First-principles data

r2SCAN+rVV10 predicts that a top Hf atom (originally bonded to 4 O and 3 Cl) carrying 2 OiPr (the surface has 2 Cl fewer) on Cl-terminated m-HfO2(-111) (9.2 Cl nm⁻²) (surface unit cell of 1.31 nm²) (remark: includes the strain of a crowded layer) has a Bader atomic charge of Hf of 2.59 e, a total ligand charge from Bader analysis of -1.12 e, an outward displacement of the Hf atom of 2.53 Å, a minimum bond length of the Hf atom to the surface of 2.11 Å and a number of unbroken bonds between the Hf atom and the surface of 3.
r2SCAN+rVV10 predicts that the added Hf atom (originally bonded to 6 F) carrying 3 Me2amd (the surface has 3 F fewer; Me2amd = N,N'-dimethylacetamidinate) on HfF4(100) with one added HfF4 unit (1.52 nm² cell) (remark: a state may be metastable) has a Bader atomic charge of Hf of 2.65 e, a total ligand charge from Bader analysis of -1.58 e, an outward displacement of the Hf atom of 1.06 Å, a minimum bond length of the Hf atom to the surface of 2.17 Å and a number of unbroken bonds between the Hf atom and the surface of 2.